Computed values

## Rh in Fm-3m, randomly placed Nb atoms on Rh sites, 12.0 per 100 lattice sites
DFT-PBEsol results
typical Nb–Nb NN distance: 2.94 Å
typical separation of Nb from its nearest Rh neighbour: 2.61 Å
typical Rh–Rh NN distance: 2.66 Å